First-principles data

r2SCAN predicts that CsRbInBiI₆ [F4̄3m] has an E_form of -1.16 eV per atom.
r2SCAN+D3(BJ) predicts that YSc₂Ti₃Pt₃ [Amm2] has an E_form of -0.92 eV per atom.
PBEsol predicts that LiScIrSb [F4̄3m] has an E_form of -0.82 eV per atom.
TM predicts that NdCo2B2 [I4/mmm] (remark: doubtful: it includes the strain energy of another functional's geometry) has an E_form of -0.43 eV per atom.
RPA@r2SCAN predicts that Cr₃Mo₃Ge₂ [R32] has an E_form of -0.13 eV per atom.
r2SCAN predicts that Rh2Co5RuNi4 [Cm] has an E_form of 0.03 eV per atom.
PBEsol gives PdNiCuIn₂ [P3m1] an E_form of -0.15 eV per atom.
rSCAN gives TiCuAgF₈ [P3m1] (remark: doubtful: it includes the strain energy of another functional's geometry) an E_form of -2.38 eV per atom.
r2SCAN+D4+SOC gives Ag₄Zn₄AlGa₃Te₁₂ [P1] (remark: doubtful: it includes the strain energy of another functional's geometry) an E_form of -0.38 eV per atom.
HSE06 gives MnFePtNi₃ [P4mm] (remark: doubtful: it includes the strain energy of another functional's geometry) an E_form of -0.18 eV per atom.
r2SCAN predicts that Ta₅MoN₆ [P6̄] has an E_form of -1.15 eV per atom.
r2SCAN gives BaMg₂Au [Cmcm] an E_form of -0.48 eV per atom.
r2SCAN gives CoPt₂Cu₂ [R3m] an E_form of -0.06 eV per atom.
r2SCAN gives Hf₃ZrRh₂ [P4/mmm] an E_form of -0.61 eV per atom.
r2SCAN+SOC predicts that Ba₂AgAuAs₂ [P6̄m2] (remark: doubtful: it includes the strain energy of another functional's geometry) has an E_form of -1.02 eV per atom.
r2SCAN gives Ba₂AuIn₄Ge₃ [P4̄m2] an E_form of -0.45 eV per atom.
SevenNet-l3i5 (machine-learned potential) gives W₂Mo₅C₇ [P6̄m2] an E_form of -0.20 eV per atom.
r2SCAN+rVV10 predicts that hexagonal perovskite Ba₅Ta₄O₁₅ (remark: doubtful: it includes the strain energy of another functional's geometry) has an E_form of -3.38 eV per atom.
MACE-MPA-0 (machine-learned potential) predicts that Ti₂Ge [I4/mcm] has an E_form of -0.55 eV per atom.
PET-OMat-S (machine-learned potential) gives ZnCdHgS₃ [Cc] an E_form of -0.52 eV per atom.
r2SCAN+SOC predicts that WSi₂C₃ [Imm2] has an E_form of 0.21 eV per atom.
PET-MAD-S 1.6 (machine-learned potential) gives Sn₄SeSTe₂ [Pm] an E_form of -0.35 eV per atom.
BEEF-vdW predicts that AgSn5Sb4 [I4/mmm] (remark: doubtful: it includes the strain energy of another functional's geometry) has an E_form of 0.08 eV per atom.
AM05 predicts that Mg5Bi [P-62m] (remark: doubtful: it includes the strain energy of another functional's geometry) has an E_form of -0.04 eV per atom.
GAM predicts that PbSnSSe [Pm] (remark: doubtful: it includes the strain energy of another functional's geometry) has an E_form of -0.33 eV per atom.
r2SCAN gives CsRbMgCrH₆ [P3m1] an E_form of -0.26 eV per atom.
HSE06 predicts that BeCu₂Br₄ [I4̄2m] has an E_form of -0.83 eV per atom.
vdW-DF-cx gives Mg₂ScCu [P4mm] (remark: doubtful: it includes the strain energy of another functional's geometry) an E_form of -0.09 eV per atom.
r2SCAN-L predicts that CoNi₂ [P3̄m1] (remark: doubtful: it includes the strain energy of another functional's geometry) has an E_form of 0.00 eV per atom.
r2SCAN predicts that ScPdAu₄ [C2/m] has an E_form of -0.51 eV per atom.
r2SCAN+D3(BJ) gives AgIn₅ [Cmmm] an E_form of 0.03 eV per atom.
PET-OMat-S (machine-learned potential) gives LaY₂B₆ [R3̄m] an E_form of -0.41 eV per atom.